First-principles data

Compound; Symmetry; Functional; Remark; Debye mean of the sound speeds [km/s]; Highest sound speed in any direction [km/s]; Lowest sound speed in any direction [km/s]; Acoustic impedance of a polycrystal [MRayl]; Least lattice thermal conductivity at 300 K by Cahill's model [W/(m K)]
stannite Cu2ZnGeS4; I-42m; r2SCAN meta-GGA; -; 3.21; 5.87; 2.25; 24.2; 0.81
MgZn₂Te₃; Imm2; r2SCAN+rVV10; -; 2.20; 4.09; 1.56; 19.1; 0.43
CdAl₄As₄S; R3m; r2SCAN meta-GGA; -; 3.44; 6.05; 2.52; 22.1; 0.73
Lu₂O₂(O₂); C2/m; r2SCAN meta-GGA; -; 3.18; 6.19; 2.27; 51.3; 1.03
Y₅CuS₄; C2/m; r2SCAN meta-GGA; metallic, and in good metals electrons carry most of the heat; 3.54; 6.42; 2.71; 27.5; 0.78
Li2PdO3; C2/m; r2SCAN meta-GGA; -; 3.95; 6.87; 3.02; 32.6; 1.40
ScV₂O₆; Cm; r2SCAN+U; -; 3.19; 7.57; 1.76; 17.4; 1.00
BaV₃O₈; P2₁/m; r2SCAN+U; -; 3.01; 6.44; 1.79; 22.4; 0.94